α-PbO2-type TiO2 with 1 Y for Ti and 1 Cl for O in 8 formula units, lowest arrangement found, stress-free, space group P1
functional: r2SCAN+rVV10
remark: not checked against measurements; the α-PbO2-type cell is partly reconstructed; functionals give different forms of the α-PbO2-type cell; the α-PbO2-type cell's phonons weren't tested
mean yttrium–ligand distance: 2.284 Å
effective coordination number of Y: 5.9
mean titanium–ligand distance: 1.917 Å
effective coordination number of Ti: 4.8

4H-structured YAlO₃, stress-free, space group P31c
functional: r2SCAN+rVV10
remark: not checked against measurements; the 4H hexagonal cell's phonons weren't tested
mean yttrium–ligand distance: 2.303 Å
effective coordination number of Y: 5.9
mean aluminum–ligand distance: 1.897 Å
effective coordination number of Al: 5.9

anatase TiO2 with 2 Y for Ti and 1 O vacancy in 16 formula units, lowest arrangement found, stress-free, space group P1
functional: r2SCAN+rVV10
remark: not checked against measurements; the anatase cell is probably only metastable
mean yttrium–ligand distance: 2.207 Å
d_min of Y bonds: 2.102 Å
effective coordination number of Y: 5.7
Δr_max(Y) from the ideal site: 0.08 Å
mean titanium–ligand distance: 1.934 Å
d_min of Ti bonds: 1.814 Å